Simulation summary

- gas-phase dissociation Ru(CO)3(py) → Ru(CO)2(py) + CO, py: pyridine: r2SCAN-D4//ωB97X-D3(BJ) (remark: not checked against measurements) bond dissociation energy at 0 K 1.96 eV
- one Mn atom on a perfect, vacancy-free 1T-HfSe2 ML sheet (freestanding): rev-vdW-DF2 on r2SCAN+rVV10 geometries (remark: the same calculation in r2SCAN+rVV10 missed its lab check; may not be converged) binding energy at the most stable site, relative to the free atom (positive = bound) 2.30 eV, relative energy of the permeation transition state (reference: isolated atom) -0.54 eV
- transition state for CH3C(O)OH + cyclo[NHSiH2NHSiH2] → CH3C(O)OSiH2NHSiH2NH2 in the gas phase, singlet path; second reactant: a molecular model of a silazane ring of two Si; surface modeled: silicon nitride: ωB97X-D3(BJ) modulus of the imaginary frequency ω‡ 872 cm-1, sum of Hirshfeld charges on the atoms of the first reactant -0.03 e
- InN (P63mc), slip by 1/3[1-100] on (0001), in the glide set, with 10×10²⁰ free holes per cm³: r2SCAN (remark: not checked against measurements) unstable stacking energy, atoms relaxed only perpendicular to the fault plane 1372 mJ/m², position of the unstable stacking fault as a fraction of the slip vector (normal relaxation only) 0.5, τ_max (relaxed only along the normal) 21.75 GPa, generalized stacking fault energy (GSFE) at the end of the slip path, relaxed only normal to the fault plane 81.9 mJ/m²